an O vacancy near the interface of HfO2/SiO2 on Si(110) (0.1 Å into the amorphous HfO2 from interface 2, the first interface of SiO2 with HfO2, total charge +1, reaction: H in the O vacancy → the vacancy + H on a nearby anion) was studied in r2SCAN + transition-state theory with a kT/h prefactor (remark: one path at one site in one model; an end point may not be fully relaxed; the path dips below its end; not checked against measurements), where its log10 of the zero-point-corrected reverse rate per second (at 125 °C) equals 1.6 and its log10 of the zero-point-corrected reverse rate per second (at 400 °C) equals 6.4.